Calculated properties

When the (110) facet of Ba2BiIrO6 (P-1, triclinic) (top layer 2 O, then BiIr, from the bulk band edges) is calculated with DFT-HSE06, the ionization potential is 5.71 eV.

When the (11-20) facet of 8H-silicon carbide (top layer SiC, then SiC, from the bulk band edges) is calculated with DFT-r2SCAN, the ionization potential is 6.14 eV. In experiments on SiC (phase not stated), the ionisation energy is 6.46 eV (p-type; sum of electron affinity and band gap).

When the (100) facet of C12H12Dy2N2O16 (P-1, triclinic) (top layer H (out of CH), then H (out of HN), H, a half layer of O, N (out of HN), C, C, CHO (out of CH2O) and 2 O, from the bulk band edges) is calculated with r2SCAN+rVV10 (remark: 4f levels left out), the ionization potential is 5.91 eV.

When the (110) facet of sinoite (disilicon dinitride oxide) (top layer SiN, then O, from the bulk band edges) is calculated with DFT-HSE06, the ionization potential is 7.76 eV.